Computed values

Compound; Space group; Functional; Result; expt.
KZn4P3; R-3m; DFT-HSE06; theoretical minimum direct band gap 1.42 eV; -
ScTeI; Pmmn; DFT-HSE06; theoretical minimum direct band gap 1.46 eV; -
Bi2TeSeI2; Pmn2_1; HSE06+D3; "theoretical minimum direct band gap 1.87 eV; density 7.49 g/cc; decomposition energy ΔE_d (compound minus competing phases) 17 meV atom⁻¹"; -
MgBrCl; P3m1; HSE06+D3; "theoretical minimum direct band gap 5.95 eV; density 3.30 g/cc; decomposition energy ΔE_d (compound minus competing phases) 11 meV atom⁻¹"; -
CsLaHf2S6; C2/m; DFT-HSE06; theoretical minimum direct band gap 3.19 eV; -
NaCuZnTe2; P3m1; DFT-r2SCAN; theoretical minimum direct band gap 0.57 eV; -
Cs2Pb2S3; C2; DFT-HSE06; theoretical minimum direct band gap 2.45 eV; -
ZnNi(CN)2; P3m1; DFT-HSE06; theoretical minimum direct band gap 0.53 eV; -
Cu3ScS3; P-31c; DFT-HSE06; theoretical minimum direct band gap 2.20 eV; Cu3ScS3 (trigonal, P-3): band gap 1.86 eV (thermal gap from conductivity)
CsLiLu2O4; R-3m; DFT-HSE06; "theoretical minimum direct band gap 4.36 eV; density 7.88 g/cc; decomposition energy ΔE_d (compound minus competing phases) 73 meV atom⁻¹"; -
Pb3(AsO4)2; R-3m; DFT-HSE06; theoretical minimum direct band gap 4.40 eV; -
Cs2MgSe2; Ibam; HSEsol; "theoretical minimum direct band gap 3.56 eV; density 4.11 g/cc; decomposition energy ΔE_d (compound minus competing phases) -37 meV atom⁻¹"; -
Rb3Co4O8; P-4; r2SCAN+U; theoretical minimum direct band gap 1.18 eV; -
Tl2PbHgSe4; I222; DFT-HSE06; theoretical minimum direct band gap 0.31 eV; -
Sr3V2O8; R-3m; PBE0; "theoretical minimum direct band gap 6.36 eV; density 4.47 g/cc"; optical gap 3.85 eV (rhombohedral, fundamental absorption boundary, optical absorption)
GeW3O8; P3m1; DFT-r2SCAN; theoretical minimum direct band gap 1.69 eV; -
LaBiS3; Pnma; HSE06+D3; "theoretical minimum direct band gap 2.37 eV; density 6.14 g/cc; decomposition energy ΔE_d (compound minus competing phases) 38 meV atom⁻¹"; -
K2NaAlAs2; Ibam; HSEsol; "theoretical minimum direct band gap 2.09 eV; density 2.90 g/cc; decomposition energy ΔE_d (compound minus competing phases) -59 meV atom⁻¹"; density 2.85 g/cm³ (orthorhombic, X-ray density)
Ba2LaNbO6; C2/m; DFT-HSE06; theoretical minimum direct band gap 4.67 eV; -
Ra2SbBr; Fm-3m; HSEsol; "theoretical minimum direct band gap 1.69 eV; density 7.24 g/cc; decomposition energy ΔE_d (compound minus competing phases) 28 meV atom⁻¹"; -
RaBaZr2O6; P4/mmm; DFT-HSE06; theoretical minimum direct band gap 4.91 eV; -
CsSnI3; C2/m; DFT-HSE06; theoretical minimum direct band gap 2.69 eV; -
MnFe2TiO6; R3; r2SCAN+U; theoretical minimum direct band gap 1.93 eV; -
Gd2Th5O13; P1; DFT-r2SCAN; theoretical minimum direct band gap 4.26 eV; -
CsNa2Sb; Fm-3m; DFT-HSE06; theoretical minimum direct band gap 1.36 eV; -
RbYb2Br5; I4/mcm; DFT-HSE06; theoretical minimum direct band gap 3.45 eV; -
Li3AlH6; R-3; DFT-r2SCAN; theoretical minimum direct band gap 4.42 eV; -
Cs2LiAlF6; Fm-3m; PBE0; "theoretical minimum direct band gap 10.06 eV; density 4.43 g/cc; decomposition energy ΔE_d (compound minus competing phases) 90 meV atom⁻¹"; -
Ni2HfS4; C2/m; r2SCAN+rVV10; theoretical minimum direct band gap 0.48 eV; -
Sr2Ta2O7; Cmcm; r2SCANh; "theoretical minimum direct band gap 4.32 eV; theoretical band gap including spin-orbit coupling 4.28 eV; density 7.03 g/cc; decomposition energy ΔE_d (compound minus competing phases) -12 meV atom⁻¹"; band gap 4.6 eV (powder)
RbZn3ScS5; R3m; HSEsol; "theoretical minimum direct band gap 3.39 eV; decomposition energy ΔE_d (compound minus competing phases) 17 meV atom⁻¹"; -
ZnAl2S4; R-3m; r2SCANh; "theoretical minimum direct band gap 2.73 eV; density 2.86 g/cc"; ZnAl2S4 (wurtzite, P63mc): density 2.65 g/cm³ (experimental density)